First-principles data

crystal, case, theory, remark, result
the gas-phase dissociation P(tBu)Cl2⁺ → P(tBu)Cl⁺ + Cl, -, ωB97M-V//ωB97X-D3(BJ), not checked against measurements, reaction energy for dissociation at 0 K 2.53 eV
an O vacancy in amorphous In-Zn oxide (In:Zn = 1:1), 162-atom sample no. 4, HSE06 (relaxed in HSE06), a learned potential made the glass; not checked against measurements; the RPA puts such levels lower in energy, energy separation E_C − E_T for the +2/0 transition between the lowest-energy sites of the two charge states -0.31 eV